- CdMg3Se6Zn2 (space group #157): PBEsol (remark: without LO-TO splitting) highest zone-center phonon 290 cm-1
- TiVZn6 (space group P4/mmm): PET-MAD-S 1.6 (machine-learned potential) (remark: without LO-TO splitting) highest zone-center phonon 277 cm-1
- inverse perovskite AlNTi3, pressurized to 1.5 GPa: PBEsol+U (remark: without LO-TO splitting) highest zone-center phonon 641 cm-1
- ordered Si0.5Ge0.25Sn0.25 (space group #160), uniaxial [1-100] strain of +2.4%: LDA (remark: without LO-TO splitting) highest zone-center phonon 385 cm-1
- hcp Co (space group #194), -1.5% (0001) biaxial strain: PBE (remark: without LO-TO splitting) highest zone-center phonon 238 cm-1
- AsCd3P (space group #25): PET-OMAD-S (machine-learned potential) (remark: without LO-TO splitting) highest zone-center phonon 236 cm-1
- ordered TlCl0.5I0.5 (space group #38), uniaxial [100] strain of -4.5%: PBEsol (remark: without LO-TO splitting) highest zone-center phonon 115 cm-1
- N2NbZr (space group #123), uniaxial ε_[110] = -3%, ε⊥ = 0: PET-OMat-S (machine-learned potential) (remark: without LO-TO splitting) highest zone-center phonon 557 cm-1
- InGa3As2Sb2 (space group Cmm2), +2% biaxial strain in the (001) plane: SevenNet-0 (machine-learned potential) (remark: without LO-TO splitting) highest zone-center phonon 192 cm-1
- InB3P4 (space group P-43m): GFN1-xTB (tight binding) (remark: without LO-TO splitting) highest zone-center phonon 620 cm-1
- S2TeZn3 (space group #119), under biaxial strain of -4.5% in the (001) plane, other dimensions fixed: PBE (remark: without LO-TO splitting) highest zone-center phonon 329 cm-1
- Si2TiV (space group #166): PBEsol (remark: without LO-TO splitting) highest zone-center phonon 432 cm-1